DFT results

compound	case	functional	result
gaseous CoHF2⁺	quartet, rearranged, cation of: difluorohydridocobalt	ωB97X-D3(BJ)	Hirshfeld partial charge on cobalt 0.92 e; Hirshfeld partial charge on hydrogen 0.33 e; least positive Hirshfeld charge at a single F center -0.21 e; most positive fluorine Hirshfeld atomic charge -0.04 e; Hirshfeld atomic spin population of cobalt 2.77; Hirshfeld atomic spin population of hydrogen 0.00
wurtzite AlN with 8.33% Zn and 8.33% Si on the cation sublattice	zero stress, one Al40Zn4Si4N48 SQS supercell, coherent switching path through the planar layered-hexagonal structure	r2SCAN+rVV10	cell volume per cation at the saddle point 19.57 Å³; c/a (TS) 1.290; calculated band gap (at the transition state) 3.6 eV